rev-vdW-DF2 run on solid Cr(C10H21O)3O (C10H21O has SMILES CC(C)(C)C(C)([O-])C(C)(C)C), molecular crystal, space group C2/c, 4 formula units per primitive cell (remark: this method missed its lab check on differences between like compounds; this functional's sublimation energies depend on the pseudopotentials) finished: sublimation energy at 0 K without ZPE = 162.0 kJ mol⁻¹, enthalpy of sublimation at 298 K, estimated as the static sublimation energy minus 2RT = 157.0 kJ mol⁻¹, cohesive energy of the crystal relative to unrelaxed molecules = 167.2 kJ mol⁻¹, monomer relaxation energy E(optimized) − E(crystal geometry) = -5.2 kJ mol⁻¹